compound  system  functional  remark  quadrupole coupling C_Q of ⁷¹Ga [MHz]  field-gradient asymmetry η
InGaZnO4 (amorphous)  Ga atom (bonded to 4 O; 2.71 Å from the defect) at an O vacancy (charge +2; the missing O was bonded to 1 In and 2 Zn; nearest metals In at 2.2 Å, Zn at 2.4 Å, Zn at 2.5 Å, Ga at 2.7 Å and Ga at 2.8 Å)  r²SCAN  such values missed their lab check; a learned potential made the glass  25.1  0.35